Computed values

Task: estimate the PBEsol+DMFT at 600 K with a fixed double counting, paramagnetic result for Ga2FeMn (P4/mmm).
Answer: energy gap from paramagnetic DMFT 0.0 eV, largest DMFT instantaneous on-site magnetic moment (z component) 3.17 μ_B and DMFT long-time local moment along one axis in the paramagnetic state, maximum over sites 2.84 μ_B

Task: estimate the r2SCAN result for the orthorhombic CoMnSi(101) surface.
Answer: γ_surf 1.88 J/m²

Q: What does AFQMC on cohesion (against r2SCAN) give for BaTe2 (I4/mcm)?
A: The AFQMC correction to the cohesive energy is 0.00 eV atom⁻¹.

Q: What does r2SCAN give for Ca5B4TeO14 (P4/mnc)?
A: The total magnetic moment per atom is 0.00 Bohr magnetons per atom.

Q: What does HSE06, with r2SCAN's spin-orbit correction give for Cu2InAlSe4 (I-4)?
A: The calculated absorber band gap in the cell is 1.48 eV.

Q: What does r2SCAN give for the W2VTi(110) surface (Fm-3m)?
A: The γ_surf is 2.74 J/m².

Task: estimate the AFQMC on cohesion (against r2SCAN) result for kyawthuite (BiSbO4).
Answer: AFQMC correction to the cohesive energy 0.02 eV atom⁻¹

Q: What does r2SCAN give for WSi (P4/nmm)?
A: The K0 is 257 GPa.

Task: estimate the r2SCAN result for TcBaO3 (Pm-3m).
Answer: total magnetic moment per atom 0.00 Bohr magnetons per atom

Q: What does r2SCAN give for Hg2Mg5Ba (Immm)?
A: The total magnetic moment per atom is 0.00 Bohr magnetons per atom.

Task: estimate the r2SCAN result for Cr3GaN (P-4m2).
Answer: mass density 6.35 g cm⁻³, energy relative to competing phases 41 meV per atom, cohesive energy 3.97 eV atom⁻¹ and N(EF) 0.48 per eV per atom

Q: What does r2SCANh give for VBa2O4 (P2_1/c)?
A: The calculated band gap Eg is 1.80 eV.